Simulation summary

crystal, space group, theory, energy above the rivals' mixture by the RPA [meV per atom]
tetragonal Nb4N3, -, the RPA on the rivals' mixture (on r2SCAN's orbitals), 34
ScHf4N5, R-3m, the RPA on the rivals' mixture (on r2SCAN's orbitals), 19